Compound, Case, Theory, Remark, "ZPE contribution to the permeation activation energy, referenced to Cl2 molecules in the gas phase [eV]"
an extra Cl atom in amorphous TaC, mean over cells, r²SCAN, not checked against measurements; an unconverged hop may be higher; leaves out a cell with no converged saddle; a learned potential made the glass, 0.03